First-principles data

1. Pb4Sn4S4Te3Se [Cm]: r2SCAN+rVV10 (remark: doubtful: it includes the strain energy of another functional's geometry) energy of mixing from PbSnSSe and PbSnSTe in the R-3m structure 6.118 meV/atom